ordered Hg0.25Zn0.75S [No. 215], carriers: electrons by full matrix elements in PBEsol, on HSE06's bands => electron mobility μ_e (full matrix elements) 410 cm²/Vs
ordered Cd0.75Zn0.25Te [No. 121] by full matrix elements in PBEsol, on HSE06's bands => electron mobility μ_e (full matrix elements) 1500 cm²/Vs, hole mobility μ_h (full matrix elements) 140 cm²/Vs